Calculations on NaLiTaNbO6 in C2, No. 5 with BLYP (remark: doubtful: the cell and its end members may not have kept one structure) yield a formation energy referenced to the C2 phases of Li2TaNbO6 and Na2TaNbO6 of -4.326 meV/atom.